Calculated properties

compound  method  remark  result
amorphous Ga30Si13Ge7Te50  r2SCAN with HSE06's shift  a learned potential made the glass; this method failed a lab check: Tauc gap, between like materials  calculated band gap energy by the Tauc method 0.972 eV
germanium-antimony-tellurium glass (22 at.% Ge, 22 at.% Sb and 56 at.% Te)  r2SCAN with HSE06's shift  a learned potential made the glass; this method failed a lab check: Tauc gap, between like materials  calculated band gap energy by the Tauc method 0.618 eV
amorphous La53Zr40Ge7 oxide  r2SCAN with HSE06's shift  a learned potential made the glass  calculated band gap energy by the Tauc method 5.23 eV; refractive index n at λ = 633 nm 2.092
(Ti0.89Si0.11)O2 glass  r2SCAN with HSE06's shift  a learned potential made the glass  calculated band gap energy by the Tauc method 4.05 eV; refractive index n at λ = 633 nm 2.295